* Cs5Na3Te8 (#8): GGA-PBEsol average distance between Na and its 11 nearest neighbours 3.742 Å, average distance between Cs and its 11 nearest neighbours 3.954 Å